At the r2SCAN with semicore states level, a Ga atom (bonded to 4 O at 1.84 to 1.86 Å) (the higher in coupling of 2 such) in amorphous Ga2O3 (defect-free, quenched sample 7) (remark: such values missed their lab check; a learned potential made the glass) shows a C_Q(⁷¹Ga) of 12.2 MHz.
At the optB88-vdW//rev-vdW-DF2 level, the reaction Ru(chd)(CO)3* → Ru(cyclo[CH2CHCHCHCHCH])(CO)3* + H* on Ru(10-15) precovered with 5.9 CO per nm² (1.69 nm² cell, chd: 1,3-cyclohexadiene) (remark: the same calculation in rev-vdW-DF2 missed its lab check on clean surfaces' barriers; the barrier may be far too high, as the path may not begin at the reactant's lowest pose; the clean surface was searched harder than the layer; it binds differently on the clean surface; the clean surface's cell may differ in width) shows a ΔEa,app (covered − clean), with gas-phase reference states of 0.81 eV.
According to optB86b-vdW on r2SCAN geometries, a Nb-on-Al substitution in AuAl2 (Fm-3m) (remark: not checked against measurements) has a Nb impurity formation energy, referenced to bulk Nb and bulk Al of 1.83 eV.
According to r2SCAN+rVV10, polar orthorhombic (Pca21) HfO2 with Na on 6.25% of the cation sites and compensating vacancies on 4.69% of the O sites (stress-free, one quasi-random Hf30Na2O61 cell, single domain, axis 1 the long one and 3 along the polarization as counted from fluorite) (remark: not checked against measurements; functionals disagree widely) has an e33 of 0.06 C m⁻².
According to r2SCAN, a Ga atom (bonded to 4 O; 3.93 Å from the defect) at interstitial H (charge -1; as a hydroxyl; nearest metals Zn at 2.3 Å, Ga at 2.4 Å, Ga at 2.5 Å, Zn at 2.6 Å and Ga at 3.3 Å) in amorphous Ga-Zn oxide (Ga:Zn = 2:1) (remark: such values missed their lab check; a learned potential made the glass; it may ionize in a larger cell; metals trap two of the electrons) has a C_Q(⁷¹Ga) of -14.3 MHz and an asymmetry ηQ of the quadrupole coupling tensor of 0.60.
At the ωB97M(2) with measured sublimation enthalpies and rev-vdW-DF2's formation energy of the solid level, the reaction NiCp(NO)(g) + 6/5 SiH3Cl(g) → NiSi(s) + 4/5 CpH(g) + 1/5 SiCl2(g) + CO(g) + 4/5 HCl(g) + NH3(g) (remark: the same calculation in ωB97M-V missed its lab check) shows a ΔH_rxn(298 K) of -1.91 eV.
According to rev-vdW-DF2//r2SCAN+rVV10, the reaction C (second layer) + Si (top layer) → C (top layer) + Si (second layer) (direct exchange between the top two layers; the two bonded atoms swap places directly, with no adatom or vacancy to help) on clean strained-Si (001) surface (2×1, +1.5% in-plane strain) (2.44 nm² cell) (remark: not checked against measurements; the reference surface relaxed to a lower form) has an energy of reaction of -0.44 eV.
At the harmonic transition-state theory on RPBE//rev-vdW-DF2 level, TaF5* + NH3* formation from Ta(NH3)F5* on the (10-11) plane of ε-TaN with a terminating N layer shows a log10 of the forward rate coefficient in s⁻¹ at 200 °C of 8.8, a log10 of the forward rate coefficient in s⁻¹ at 300 °C of 9.8, a log10 of the forward rate coefficient in s⁻¹ at 400 °C of 10.6 and a log10(k_rev/s⁻¹) at 300 °C, per site at unit coverages of 4.6.